First-principles data

## amorphous In-Ga-O with In:Ga = 1:5, Ga atom (bonded to 5 O; 2.42 Å from the defect) at interstitial H (charge -1; as H on metal; nearest metals Ga at 1.6 Å, Ga at 2.3 Å, Ga at 2.4 Å, Ga at 2.9 Å and In at 3.2 Å)
r2SCAN results
remark: such values missed their lab check; a learned potential made the glass; usually not the lowest form at this charge
⁷¹Ga C_Q: 20.5 MHz
electric field gradient asymmetry parameter: 0.27

## amorphous Ga-Zn oxide (Ga:Zn = 2:1), Ga atom (bonded to 4 O; 3.29 Å from the defect) at an O vacancy holding two H (charge +2; as one H on metal and a hydroxyl; the missing O was bonded to 2 Ga and 1 Zn; nearest metals Zn at 1.7 Å, Ga at 1.8 Å, Ga at 3.1 Å, Ga at 3.3 Å and Ga at 3.3 Å)
r2SCAN results
remark: such values missed their lab check; a learned potential made the glass; includes a lasting rearrangement of the glass
⁷¹Ga C_Q: 19.6 MHz
electric field gradient asymmetry parameter: 0.59